compound	case	theory	remark	IR band intensity per simulation cell (sum over both field directions parallel to the surface) [km/mol]
α-cristobalite SiO2(101) with 4.9 single silanols per nm²	band of the C-H stretch of CH bonded to two C and Ir (4 modes per cell) at the reacting site after the step O-H* + Ir(MeCp)(chd) → O-Ir(chd)* + MeCpH (chd = 1,3-cyclohexadiene), 1.6 nm² cell	PBEsol	not checked against measurements; the product may have lower forms; rough, from few k-points	9.9